PBE gives tetragonal Sc2Ir5CoB2 (P4/mbm) an average volume per atom of 13.4 Å^3/atom.

optB88-vdW predicts that hexagonal PtCoSi (P63/mmc) has an average volume per atom of 12.8 Å^3/atom.

PBE+U predicts that rhombohedral CdCo2B2O7 (R3c) has an average volume per atom of 14.0 Å^3/atom.

rev-vdW-DF2 predicts that orthorhombic ZnGeO2 (Pnma) has an average volume per atom of 16.0 Å^3/atom.